At the PBE+D3 level, red bronze KMo$_{3}$O$_{9}$ (#12) shows a total magnetic moment per atom of 0.00 μB/atom.